First-principles data

crystal  symmetry  system  theory  magnetization M [μB/atom]
tetragonal Cu₂FeNi₉  P4/mmm  +2.4% uniaxial strain along [001], other dimensions held  DFT-r2SCAN  0.73